Calculated properties

amorphous Si3N4 with 4.3 F and 4.3 NH per nm², etch step H(g) → H (on the site's neighbour N), with the surface's Si-N parted (the first reaction of H• near the Si-N back bond of (*N)2SiF2; once the site has reacted with 1 HF), near the site: one N that starts bonded to Si at 1.72, Si at 1.74 and Si at 1.77 Å, 1.16 nm² cell
functional: RPBE//r2SCAN+rVV10
remark: r2SCAN+rVV10 missed its lab check on barriers; another bond may react more easily; its edge-sharing tetrahedra may be unusually reactive; one patch of a glass that a learned potential made; one site of one small amorphous model; semilocal DFT tends to lower or remove radicals' barriers; the surface is metastable, as it has a lower form
E_act (adsorbed reactants → TS): 0.41 eV
TS energy relative to isolated reactants: 0.50 eV
reverse activation barrier: 0.75 eV
overall reaction barrier, taken as the greatest climb from any state to one after it: 0.50 eV

cubic GaAs, H–N defect pair (H_i–N_As), overall spin moment 1 μB when the defect charge is 0, 0 μB when it is -1, metastable arrangement when it is 0
functional: r2SCAN
remark: such values missed their lab check
Franck–Condon energy EFC in final charge state -1, from the ground-state geometry of initial charge state 0: 0.70 eV

rhombohedral Bi2Se3, Bi-site Fe (FeBi)
functional: r2SCAN+rVV10 with HSE06 band edges
remark: such peaks were too low in GaN; this method missed its lab check on levels
PL peak position for radiative hole capture by the -1 charge state: 0.45 eV

adsorbed W(CO)6 on hydroxylated bixbyite-type In2O3(111), 3.4 bridging OH/nm², molecular adsorbate, areal density 0.56 nm⁻²
functional: HSE06-D3//r2SCAN+rVV10
remark: not checked against measurements; a bond of the surface opens
adsorption energy (negative if bound): -1.13 eV

layer of adsorbed C2H5 on aluminum-terminated Ni2Al3 (10-11), cell cross-section 1.21 nm^2
functional: RPBE//rev-vdW-DF2
remark: not checked against measurements
ΔEf per adsorbate at 0.8 nm^-2 vs. CH4(g) and H2(g), mean: 1.04 eV
ΔEf per adsorbate at 2.5 nm^-2 vs. CH4(g) and H2(g), mean: 1.12 eV
ΔEf per adsorbate at 3.3 nm^-2 vs. CH4(g) and H2(g), mean: 1.13 eV
ΔEf per adsorbate at 4.1 nm^-2 vs. CH4(g) and H2(g), mean: 1.18 eV
ΔEf per adsorbate at 5.0 nm^-2 vs. CH4(g) and H2(g), mean: 1.38 eV
ΔEf per adsorbate at 5.8 nm^-2 vs. CH4(g) and H2(g), mean: 1.53 eV

hydroxylated (001) surface of monoclinic HfO2 with 7.6 bridging OH groups per nm², surface O atom (bonded to 2 Hf; 0.7 Å below the adsorbate-free surface's top heavy atom) beside the adsorbed product of the step O-H* + (O)2Hf(NEtMe)2* → (O)3Hf(NEtMe)* + HNEtMe (earlier: Hf(NEtMe)4 binds at O-H and loses NEtMe as HNEtMe, then the grafted group loses NEtMe as HNEtMe to another O-H), 0.95 nm⁻² coverage
functional: PBEsol ΔSCF on r2SCAN+rVV10 geometries
remark: its lab check passed, but had no case like this; the product may have lower forms
O 1s BE (vs. E_vac of the adsorbate-free surface, one-point calibration to experiment): 534.74 eV
O 1s chemical shift referenced to the substrate's own O 1s line: -0.67 eV

CH3CH(CH3)CH3(ads) on NiAl(100) with Al termination
functional: optB88-vdW//rev-vdW-DF2
remark: the same calculation in rev-vdW-DF2 missed its lab check on binding energies
G_ads (harmonic), 10 Pa, 200 °C: 0.62 eV
G_ads (harmonic), 10 Pa, 300 °C: 0.84 eV
G_ads (harmonic), 10 Pa, 400 °C: 1.05 eV

cubic BAs, vacancy–Be defect pair (VB–BeB), lowest-energy structure taken separately for each charge
functional: HSEsol
remark: the spin is unsure; the pair may not be bound; not checked against measurements
V_rel (q = -2, EF = VBM): 1.1 Å3
relaxation volume of the defect with charge -2, electron chemical potential at the CBM: 3.1 Å3
biaxial strain coefficient of the defect formation energy ((001) plane, tensile positive), lowest value over all orientations, charge state -2, Fermi energy at the valence-band edge: -79 meV/%
max. slope of formation energy vs. (001) biaxial tensile strain across orientational variants of the defect, q = -2, EF = VBM: 111 meV/%
dE_f/dε for uniaxial stress ∥ [110] (ε > 0 in tension, q = -2, EF = E_VBM, min. over orientations): -84 meV/%
upper limit over orientations of the formation energy vs. tensile strain slope, uniaxial stress along [110], charge -2, Fermi energy at the valence band edge: 193 meV/%

low-cristobalite SiO2(101) with 4.9 NH2 per square nanometre, etch step (*O)3Si(OH) + H2O(g) → (*O)2Si(OH)2 + *OH (H2O breaking the Si-O back bond), supercell cross-section 1.63 nm²
functional: r2SCAN+rVV10
remark: the surface is metastable, as it has a lower form; charges from the smooth valence density
net Bader charge on the atoms originating from the gas at the transition state: -0.12 e
total Bader charge of the gas-derived atoms in the adsorbed product state: -0.13 e

bilayer of SnSSe (S-Sn-Se from the bottom) on SnSSe (Se-Sn-S from the bottom) sliding from AcB CaB to AcB AbC stacking, site order: bottom to top, uppercase = anion
functional: LDA
remark: not checked against measurements; the LDA lacks long-range dispersion
interlayer binding energy per unit area: 11.70 meV Å⁻²

rhombohedral perovskite LaAlO3, La vacancy defect (VLa), M_tot = 5 μ_B at q = +2, M_tot = 4 μ_B at q = +1
functional: DD-r2SCAN + one-dimensional multiphonon theory with HSE06 coupling
remark: a real capture probably passes through an excited state; the carrier changes its orbital on the way; from an extrapolated curve; such values missed their lab check badly, and real capture can be far faster
direct NMP hole capture cross section, 300 K, charge state +1: 3.3e-17 cm²

thermal ALD of Ni on Ni(111) from Ni(tmeda)Cl2, then O2, then CH3OH, doses: 10 Pa for 2 s then 100 Pa for 10 s then 100 Pa for 10 s, with 5 s purges, tmeda: tetramethylethylenediamine
functional: a mean-field microkinetic model on RPBE//rev-vdW-DF2 (worse than guessing on published processes)
remark: this model missed its lab check; the model has no sink for the precursor's carbon, so any that stays limits growth; the precursor may be bound too weakly, as this method favours another spin; no growth of Ni, with solid NiO favoured; that may be false, as this functional puts deposition too far uphill
net GPC (Ni, 100 °C): 0.00 atoms/nm²

gas-phase dissociative electron attachment e⁻ + Ti(NHtBu)(OMe)3 → Ti(NHtBu)(OMe)2⁻ + OCH3
functional: r2SCAN-D4//ωB97X-D3(BJ)
remark: not checked against measurements; a ground state's spin is unsure
thermodynamic energy threshold E_thr at 0 K: 4.17 eV

amorphous In-Zn oxide (In:Zn = 1:3), O atom (neighbours Zn at 1.95 Å (which has 4 O), In at 2.06 Å (5 O), In at 2.11 Å (6 O), Zn at 2.25 Å (4 O); 2.61 Å from the defect) at an O vacancy with one H 2.1 Å away (charge -1; as H on metal; the missing O was bonded to 2 In and 2 Zn; the metals nearest to the vacant site are Zn at 1.7 Å, In at 2.0 Å, Zn at 2.3 Å, In at 2.6 Å and Zn at 2.6 Å)
functional: r2SCAN
remark: not checked against measurements; a learned potential made the glass; it may ionize in a larger cell; metals trap two of the electrons, and in HSE06 such forms are almost never as stable as charge +1; without the cell's charged background, about 0.2 eV higher per unit of positive charge; with the core hole its sign may differ
O 1s binding energy shift without final-state effects, relative to the O average in the defect-free film: -0.05 eV
initial-state contribution to the O 1s binding energy shift, referenced to the same atom with no defect present: -0.37 eV

OsAl (space group Pm-3m), freestanding (111) thin film (t = 1.82 nm), 21-atomic-layer slab, Al termination on both surfaces, 300 K, current ∥ [1-21]
functional: r2SCAN
remark: not checked against measurements
ballistic conductance per unit width at E − EF = -0.2 eV: 20.9 G₀/nm
ballistic conductance per unit width at E − EF = -0.1 eV: 20.2 G₀/nm
ballistic conductance per unit width at E − EF = +0.1 eV: 18.6 G₀/nm
ballistic conductance per unit width at E − EF = +0.2 eV: 17.4 G₀/nm

Si dangling bond (backed by three O) with added O near the interface of nitrided SiO2 on Si(001), d_int = 5.9 Å (in a-SiO2, from interface #1)
functional: r2SCAN
remark: one site in one model; shallow levels aren't counted; a lower structure may be missing; the passivant also bonds to other atoms
stable charge state throughout the Si band gap: -1 e

Ga_Si near the interface of the SiO2-capped polar faces of Al0.25Ga0.75N, 1.2 Å into the amorphous SiO2 from interface 2, the N face, (000-1), of Al0.25Ga0.75N against SiO2, at a site bonded to 1 N + 3 O, Fermi level at the VBM of Al0.25Ga0.75N, against α-Ga and Si
functional: r2SCAN
remark: one site in one model; not checked against measurements
E_form(q = 0): 4.05 eV
E_form(q = -1): 4.28 eV

wurtzite AlN, O–Mg defect pair (ON–MgAl), charge +1, spin 1/2, about Cs symmetry, nucleus: N with 4 Al at 1.89 to 1.90 Å, 2.92 Å from the atom with the most spin, mean of 2 alike
functional: HSE06
local p-channel spin population (PAW-sphere projection): 0.044 electrons

amorphous In-Ga-Zn-O (In:Ga:Zn = 3:1:1), In atom (bonded to 5 O at 2.08 to 2.27 Å), quenched sample no. 5, free of defects
functional: LAK on r2SCAN geometries
remark: such values missed their lab check, which had only other elements; a learned potential made the glass
¹¹⁵In quadrupolar coupling constant C_Q: -187 MHz

gaseous BCl2(NC4H8), name: dichloro(pyrrolidino)borane
functional: B2GP-PLYP-D3(BJ)//ωB97X-D3(BJ)
remark: not checked against measurements; the ion is at best metastable; a dipole-bound anion wouldn't show in this basis
electron affinity (adiabatic): -0.69 eV

conversion of surface-bound HCOOH to surface-bound COOH and one H adatom on Ir(111) with acac preadsorbed at an areal density of 3.1 nm⁻², 1.61 nm² cell, acac: acetylacetonate
functional: harmonic transition-state theory on optB88-vdW//rev-vdW-DF2
remark: the same calculation in rev-vdW-DF2 missed its lab check on clean surfaces' barriers; the layer rearranges into a lower form than its reference; the layer has a lower arrangement that the search missed; counts from the reactant's rearranged layer; the top may be too high, as its layer is in a higher form than the reactant's; the search may have missed a lower arrangement of the layer
base-10 logarithm of the forward reaction rate constant in s⁻¹ at 200 °C: 2.9
base-10 logarithm of the forward reaction rate constant in s⁻¹ at 300 °C: 4.3
base-10 logarithm of the forward reaction rate constant in s⁻¹ at 400 °C: 5.3

amorphous oxide of Ga and Zn in the atomic ratio 2:1, O atom (bonded to 1 Ga and 2 Zn; 2.80 Å from the defect) at an O vacancy (charge 0; the missing O was bonded to 2 Ga and 1 Zn; nearest metals Zn at 1.5 Å, Ga at 1.6 Å, Ga at 1.8 Å, Ga at 3.1 Å and Ga at 3.3 Å)
functional: HSE06 on r2SCAN geometries
remark: such values missed their lab check; a learned potential made the glass
¹⁷O quadrupolar coupling constant C_Q: 5.37 MHz

a free-standing (101) film of 5 cation layers cut from tetragonal (P42/nmc) Hf0.5Zr0.5O2, indexed on a 3.6 × 3.6 × 5.2 Å cell, Hf and Zr in alternate planes, with 1 × (3 O replaced by 2 N) on each face per 45 Å² cell
functional: r2SCAN+rVV10
remark: not checked against measurements; it may have no barrier to the lower form; only metastable
absolute value of the out-of-plane polar displacement u_OOP (cations relative to anions, slab centre): 0.001 Å

amorphous oxide of In and Zn in the atomic ratio 1:2, In atom (with a share of the trapped electrons; neighbours O at 2.10, 2.15 and 2.34 Å; nearest metal In at 2.91 Å; 3.73 Å from the defect) at interstitial H (charge -1; as a hydroxyl; nearest metals Zn at 2.4 Å, In at 2.5 Å, Zn at 2.6 Å, In at 2.7 Å and Zn at 2.7 Å)
functional: r2SCAN
remark: such values missed their lab check, which had only other elements; a learned potential made the glass; it may ionize in a larger cell; metals trap two of the electrons, and in HSE06 such forms are almost never as stable as charge +1
¹¹⁵In quadrupolar coupling constant C_Q: 310 MHz
EFG asymmetry parameter η: 0.48

polar orthorhombic (Pca21) Hf0.5Zr0.5O2 with Li on 6.25% of the cation sites and compensating vacancies on 4.69% of the O sites, σ = 0, Hf15Zr15Li2O61 SQS (one configuration), homogeneous P reversal through P4_2/nmc
functional: r2SCAN
remark: not checked against measurements; the polar phase is strongly distorted
polarization reversal barrier: 16.0 meV per formula unit
energy offset of the reversed-polarization state from the starting state, without dopant migration: 10.8 meV per formula unit
Psp (half the switching charge along c): 36.9 μC/cm2

amorphous In-Ga-Zn-O (In:Ga:Zn = 1:2:1), In atom (neighbours O at 2.08, 2.20, 2.23 and 2.31 Å; nearest metal Ga at 2.91 Å; 1.47 Å from the defect) with the most spin in its sphere at an O vacancy with one H 3.8 Å away (charge 0; as H on metal; the missing O was bonded to 1 In and 2 Ga; the metals nearest to the vacant site are In at 1.5 Å, Ga at 1.8 Å, Zn at 2.3 Å, Ga at 2.8 Å and Zn at 3.7 Å)
functional: LAK on r2SCAN geometries
remark: a learned potential made the glass; this form is never the stable one in HSE06
s-projected atomic spin population (PAW sphere): 0.107 electrons
l = 1 projected spin population in the atom's PAW augmentation sphere: 0.084 electrons
d-orbital spin population in the atom's PAW sphere: 0.003 electrons

a bilayer of α-In2Se3-type In2Te3 (fourfold side up) on α-In2Se3-type In2Te3 (fourfold side down) in AbBcA AcBbA stacking, sites lettered from the bottom, anions in capitals
functional: r2SCAN+rVV10
remark: not checked against measurements; a layer's own planes slip at some shifts, so it may keep its form only by symmetry
relative energy ΔE (reference: AbBcA BaCcB stacking): 121.32 meV per unit cell
vertical separation between the closest atomic planes of neighboring layers: 4.202 Å

the aqueous equilibrium [TeO(OH)2(H2O)] + C4H6O6 ⇌ [Te(C4H4O6)(OH)2] + 2 H2O, ligand, in any protonation state: L-tartrate
functional: ωB97M-V/SMD//B3LYP-D4 with no outer waters
remark: not checked against measurements, and ωB97M-V/SMD's mean absolute error on binding constants is 9.3 log units
log K value for the reaction at 25 °C: 6.5
standard reaction Gibbs energy at 25 °C: -37.3 kJ/mol

amorphous In-Ga-Zn-O (In:Ga:Zn = 1:4:1), H atom (of a hydroxyl; nearest O at 1.005 and 1.58 Å; its O has Zn at 1.90 Å (which has 4 O), Zn at 1.95 Å (4 O), Ga at 2.26 Å (5 O)) at interstitial H (charge +1; as a hydroxyl; nearest metals Ga at 2.3 Å, Zn at 2.4 Å, Zn at 2.4 Å, Ga at 2.7 Å and Ga at 3.0 Å)
functional: LAK on r2SCAN geometries
remark: such values missed their lab check, which had only other elements; a learned potential made the glass
²H C_Q: 0.175 MHz
EFG asymmetry parameter η: 0.06

amorphous oxide of Ga and Zn in the atomic ratio 1:2, O atom (bonded to 1 Ga and 3 Zn; 3.75 Å from the defect) at interstitial H (charge -1; as a hydroxyl; nearest metals Zn at 2.5 Å, Zn at 2.6 Å, Ga at 2.7 Å, Zn at 2.7 Å and Ga at 2.7 Å)
functional: LAK on r2SCAN geometries
remark: such values missed their lab check; a learned potential made the glass; metals trap two of the electrons, and in HSE06 such forms are almost never as stable as charge +1; includes a lasting rearrangement of the glass
¹⁷O quadrupolar coupling constant C_Q: 1.00 MHz

hydroxylated α-Al2O3(0001), with 15.3 bridging OH per nm², C atom (in a molecule with no bond to the surface; bonded to 3 H and C; one of 6 alike) of intact adsorbed Ir(acac)3, coverage 0.73 per nm²
functional: r2SCAN ΔSCF on r2SCAN+rVV10 geometries
remark: its lab check passed, but had no case like this
C 1s BE (vs. E_vac of the adsorbate-free surface, one-point calibration to experiment): 289.51 eV

a-InGaZnO4 functionalized with OH at 6.9 groups/nm², O atom (in C2H7O3Sn; bonded to H and Sn) of the adsorbed product of the step O-Sn(OMe)3* + H2O → O-Sn(OH)(OMe)2* + MeOH (earlier: Sn(OMe)4 monomer binds at O-H and loses OMe as MeOH), 0.86 nm⁻² coverage
functional: r2SCAN ΔSCF on r2SCAN+rVV10 geometries
remark: not checked against measurements; one small patch, and a learned potential made the glass; the surface is metastable, as it has a lower form; the product may have lower forms
ΔBE(O 1s) vs. gas-phase H2O (reference O bonded to 2 H): -3.13 eV
initial-state O 1s chemical shift referenced to O bonded to 2 H atoms in the free H2O molecule: -0.25 eV
final-state component ΔE_final of the O 1s shift from O bonded to 2 H in H2O gas: -2.88 eV